{"compound": "InAs/In0.3125Ga0.6875As0.1875Sb0.8125 on InAs(001)", "method": "HSE06 + SOC", "conduction-band offset (In0.3125Ga0.6875As0.1875Sb0.8125 minus InAs) [eV]": 0.600, "valence-band offset (InAs minus In0.3125Ga0.6875As0.1875Sb0.8125) [eV]": -0.599, "computed band gap E_g of InAs [eV]": 0.300, "computed band gap E_g of In0.3125Ga0.6875As0.1875Sb0.8125 [eV]": 0.301}
{"compound": "Ge/Ge0.40625Si0.59375 heterojunction (substrate: Ge0.40625Si0.59375(001))", "method": "HSE06 + SOC", "conduction-band offset (Ge0.40625Si0.59375 minus Ge) [eV]": -0.305, "valence-band offset (Ge minus Ge0.40625Si0.59375) [eV]": 0.618, "computed band gap E_g of Ge [eV]": 0.664, "computed band gap E_g of Ge0.40625Si0.59375 [eV]": 0.978}
{"compound": "Hg0.3125Zn0.5625Cd0.125S/Al0.25Ga0.75As0.4375P0.5Sb0.0625 heterojunction (substrate: Ge(110))", "method": "HSE06 + SOC", "remark": "this method failed a lab check: barrier for electrons", "conduction-band offset (Al0.25Ga0.75As0.4375P0.5Sb0.0625 minus Hg0.3125Zn0.5625Cd0.125S) [eV]": 0.936}
{"compound": "Ge0.40625Si0.59375/Sn0.09375Si0.90625 heterojunction (substrate: Si0.75Ge0.25(001))", "method": "HSE06 + SOC", "conduction-band offset (Sn0.09375Si0.90625 minus Ge0.40625Si0.59375) [eV]": -0.169, "valence-band offset (Ge0.40625Si0.59375 minus Sn0.09375Si0.90625) [eV]": 0.036, "computed band gap E_g of Ge0.40625Si0.59375 [eV]": 0.951, "computed band gap E_g of Sn0.09375Si0.90625 [eV]": 0.818}
{"compound": "Ga0.25In0.75As/AlSb heterojunction (substrate: GaSb(110))", "method": "HSE06 + SOC", "conduction-band offset (AlSb minus Ga0.25In0.75As) [eV]": 1.481, "valence-band offset (Ga0.25In0.75As minus AlSb) [eV]": -0.166, "computed band gap E_g of Ga0.25In0.75As [eV]": 0.118, "computed band gap E_g of AlSb [eV]": 1.433}
{"compound": "AlP0.6875As0.3125/Al0.3125Ga0.6875As0.625P0.375 heterojunction (substrate: GaAs(001))", "method": "HSE06 + SOC", "conduction-band offset (Al0.3125Ga0.6875As0.625P0.375 minus AlP0.6875As0.3125) [eV]": 0.481, "valence-band offset (AlP0.6875As0.3125 minus Al0.3125Ga0.6875As0.625P0.375) [eV]": -0.495, "computed band gap E_g of AlP0.6875As0.3125 [eV]": 1.880, "computed band gap E_g of Al0.3125Ga0.6875As0.625P0.375 [eV]": 1.866}
{"compound": "InP0.3125As0.6875/Ga0.0625In0.9375As heterojunction (substrate: InP0.3125As0.6875(110))", "method": "HSE06 + SOC", "conduction-band offset (Ga0.0625In0.9375As minus InP0.3125As0.6875) [eV]": -0.120, "valence-band offset (InP0.3125As0.6875 minus Ga0.0625In0.9375As) [eV]": -0.147, "computed band gap E_g of InP0.3125As0.6875 [eV]": 0.606, "computed band gap E_g of Ga0.0625In0.9375As [eV]": 0.339}
{"compound": "SrSn0.75Hf0.25O3/Y0.5La0.5ScO3 heterojunction (substrate: NdScO3(001))", "method": "a dielectric-dependent hybrid + SOC", "remark": "this method failed a lab check: barrier for electrons", "conduction-band offset (Y0.5La0.5ScO3 minus SrSn0.75Hf0.25O3) [eV]": 1.519}
{"compound": "KTaO3/BiSc0.75Al0.25O3 heterojunction (substrate: BiSc0.75Al0.25O3(001))", "method": "a dielectric-dependent hybrid + SOC", "remark": "this method failed a lab check: barrier for electrons", "conduction-band offset (BiSc0.75Al0.25O3 minus KTaO3) [eV]": 0.466}
{"compound": "β-Ga2O3/β-In0.25Al0.75GaO3 heterojunction (substrate: β-Ga2O3(−201))", "method": "a dielectric-dependent hybrid + SOC", "conduction-band offset (β-In0.25Al0.75GaO3 minus β-Ga2O3) [eV]": 0.544, "computed band gap E_g of β-Ga2O3 [eV]": 5.050, "computed band gap E_g of β-In0.25Al0.75GaO3 [eV]": 5.527}
{"compound": "LaIn0.25Sc0.75O3/SrHf0.75Zr0.25O3 heterojunction (substrate: LaIn0.25Sc0.75O3(001))", "method": "a dielectric-dependent hybrid + SOC", "remark": "this method failed a lab check: barrier for electrons", "conduction-band offset (SrHf0.75Zr0.25O3 minus LaIn0.25Sc0.75O3) [eV]": -0.679}
{"compound": "InP0.75As0.25/Al0.4375In0.5625As heterojunction (substrate: InP(001))", "method": "HSE06 + SOC", "conduction-band offset (Al0.4375In0.5625As minus InP0.75As0.25) [eV]": 0.264, "valence-band offset (InP0.75As0.25 minus Al0.4375In0.5625As) [eV]": -0.065, "computed band gap E_g of InP0.75As0.25 [eV]": 1.094, "computed band gap E_g of Al0.4375In0.5625As [eV]": 1.293}